First-principles data

Q: What does r2SCAN with HSE06 band edges give for Ba(Al) in luzonite Ga3AlAs4 (atomically ordered alloy) (remark: this method missed its lab check)?
A: The q_max (stable charge states) is 1 e and the lowest stable charge state q is -1 e.

Task: estimate the r2SCAN+rVV10 with HSE06 band edges result for Ta(Ge) in triclinic Ge4Se3S (P-1) (chemically ordered alloy, 2i lattice site, coordination shell of 1 S and 2 Se with mean radius 2.53 Å) (remark: a charge may not be stable).
Answer: q_max (stable charge states) 3 e and lowest stable charge state q -2 e

Q: What does DFT-HSE06 give for interstitial B in InAl3P4 (P-43m) (an ordered alloy) (remark: a lower state may be missing; a further charge may be stable; this method missed its lab check)?
A: The q_max (stable charge states) is 3 e and the lowest stable charge state q is -1 e.

Q: What does DD-RSH-CAM give for F on Se's site in MgZn3Se4 (P-43m) (an ordered alloy) (remark: this method missed its lab check)?
A: The q_max (stable charge states) is 1 e and the lowest stable charge state q is -1 e.

Task: estimate the r2SCAN+rVV10 with HSE06 band edges result for Si on Se's site in orthorhombic Sb2Se3 (Pnma) (on the 4c site with 3 Sb neighbours at a mean 2.87 Å) (remark: a further charge may be stable).
Answer: q_max (stable charge states) 4 e and lowest stable charge state q -2 e

Task: estimate the DD-RSH-CAM result for Sr(B) in cubic BAs (F-43m) (remark: this method missed its lab check).
Answer: q_max (stable charge states) 1 e and lowest stable charge state q -1 e

Task: estimate the r2SCAN+rVV10 with HSE06 band edges result for La(Pb) in galena (PbS) (remark: a further charge may be stable; this method missed its lab check).
Answer: q_max (stable charge states) 1 e and lowest stable charge state q 0.00 e

Q: What does DD-RSH-CAM give for Cu(i) in monoclinic BiSbTe3 (P2/m) (atomically ordered alloy) (remark: a lower state may be missing; this method missed its lab check)?
A: The q_max (stable charge states) is 1 e and the lowest stable charge state q is 0.00 e.

Task: estimate the DFT-HSE06 result for Sn on In's site in InAl3As4 (P-43m) (an ordered alloy) (remark: this method missed its lab check).
Answer: q_max (stable charge states) 1 e

Task: estimate the r2SCAN with HSE06 band edges result for Ag(Ga) in monoclinic GaAl7N8 (Cm) (atomically ordered alloy) (remark: a further charge may be stable).
Answer: q_max (stable charge states) 0.00 e and lowest stable charge state q -2 e

Task: estimate the DD-RSH-CAM result for Ir on Ta's site in Ta3N5 (Cmcm) (on the 8f site with 6 N neighbours at a mean 2.09 Å) (remark: a charge may not be stable).
Answer: q_max (stable charge states) 6 e

Q: What does DD-RSH-CAM give for Sn on Zr's site in monoclinic ZrO2 (P21/c) (remark: a further charge may be stable)?
A: The q_max (stable charge states) is 0.00 e and the lowest stable charge state q is -2 e.

Q: What does DFT-HSE06 give for Cd on Li's site in ferroelectric LiNbO3 (R3c) (remark: a further charge may be stable; this method missed its lab check)?
A: The q_max (stable charge states) is 1 e and the lowest stable charge state q is 0.00 e.

Task: estimate the DD-RSH-CAM result for Sb on Al's site in Ga3AlP4 (P-43m) (an ordered alloy).
Answer: q_max (stable charge states) 2 e

Q: What does DFT-HSE06 give for Ag(In) in InN (remark: a further charge may be stable; this method missed its lab check)?
A: The q_max (stable charge states) is 2 e and the lowest stable charge state q is 0.00 e.

Task: estimate the DFT-HSE06 result for vanadium (V, which isn't a vacancy) on Te's site in α-TeO2 (P41212) (remark: a further charge may be stable; this method missed its lab check).
Answer: q_max (stable charge states) 1 e and lowest stable charge state q -3 e

Task: estimate the DFT-HSE06 result for Be(In) in tetragonal InAlP2 (P-4m2) (remark: not checked against measurements).
Answer: q_max (stable charge states) 0.00 e and lowest stable charge state q -1 e

Q: What does r2SCAN+rVV10 with HSE06 band edges give for P(Te) in CdTe (remark: this method missed its lab check)?
A: The q_max (stable charge states) is 0.00 e and the lowest stable charge state q is -1 e.

Q: What does r2SCAN+rVV10 with HSE06 band edges give for Ta on Mg's site in MgZnSe2 (P-4m2) (an ordered alloy)?
A: The q_max (stable charge states) is 3 e.

Task: estimate the r2SCAN with HSE06 band edges result for B on O's site in Zn2SnO4 (P4122) (on the 8d site with 2 Zn + 2 Sn neighbours at a mean 2.11 Å) (remark: a lower state may be missing; a further charge may be stable).
Answer: q_max (stable charge states) 5 e and lowest stable charge state q 2 e

Q: What does DFT-HSE06 give for Mn(Al) in B3 AlP (remark: this method missed its lab check)?
A: The q_max (stable charge states) is 1 e and the lowest stable charge state q is -1 e.

Task: estimate the r2SCAN+rVV10 with HSE06 band edges result for Ca(As) in α-As2Se3 (site 4e (3 × Se, mean bond length 2.42 Å)) (remark: a charge may not be stable; a further charge may be stable; this method missed its lab check).
Answer: q_max (stable charge states) 3 e

Task: estimate the DD-RSH-CAM result for Rh on Mo's site in 2H-MoSe2 (P63/mmc) (remark: a further charge may be stable).
Answer: q_max (stable charge states) 1 e

Task: estimate the DFT-HSE06 result for Co(Al) in tetragonal Al2SbAs (P-4m2) (atomically ordered alloy) (remark: this method missed its lab check).
Answer: q_max (stable charge states) 0.00 e and lowest stable charge state q -1 e